Calculated properties

Q: What does HISS give for Au2AgZn (space group Fm-3m) (under 16 GPa pressure)?
A: The lowest optical phonon at the zone centre (negative if imaginary) is 114.2 cm⁻¹.

Q: What does MS-B86bl give for AgBiOTe (space group P4/nmm) (applied [001]–[110] shear of +2.25%)?
A: The energy relative to the unstrained cell is 0.736 meV/atom and the shear stress is 0.571 GPa.